crystal & space group & system & theory & remark & result \\
\hline
ZnInGaO4 & R3m & Mn on Ga's site, ordered model, neutral, 4 unpaired electrons, averaged over directions & PBEsol (partly with r2SCAN force constants) + T-matrix and Boltzmann transport & the same calculation in r2SCAN missed its lab check; leaves out scattering by the defect's spin or reorientation; the real, disordered material conducts heat much less well & κ$_{lat}$(300 K) at a defect concentration of 1×10¹⁷ cm⁻³ 22.7 W m⁻¹ K⁻¹; κ$_{ph}$ (T = 300 K, n$_{def}$ = 1 × 10¹⁸ cm⁻³) 22.7 W m⁻¹ K⁻¹; lattice heat conductivity for 1 × 10¹⁹ defects per cubic centimeter at 300 K 22.7 W m⁻¹ K⁻¹; phonon thermal conductivity at 300 K and a defect density of 1 × 10²⁰ cm⁻³ 22.0 W m⁻¹ K⁻¹; κ$_{lat}$(300 K) at a defect concentration of 1×10²¹ cm⁻³ 18.7 W m⁻¹ K⁻¹ \\
3C-silicon carbide & F$\bar{4}$3m, No. 216 & Br-on-C substitution, charge +1, defect conc. 1E20 cm-3, w/o free-carrier scattering & PBEsol (partly with r2SCAN force constants) + T-matrix and Boltzmann transport & the same calculation in r2SCAN missed its lab check on dopants that give free carriers; the defect's scattering is probably a little low; may not be converged in the phonon mesh; from a small supercell, whose images affect the defect strongly & lattice thermal conductivity at 300 K with defect scattering from force-constant changes only 246 W m⁻¹ K⁻¹ \\